Simulation summary

When Ba$_{2}$IrSi (R3m) is calculated with r2SCAN+rVV10, the unscreened plasma energy of free electrons is 3.03 eV, the least unscreened plasma energy over polarisations is 1.15 eV, the lowest plasmon is 5.73 eV, the plasmonic quality −ε1/ε2 at 633 nm is 0.18, the sunlight absorbed by an opaque piece is 49 % and the daylight through a 10 nm film is 43 %.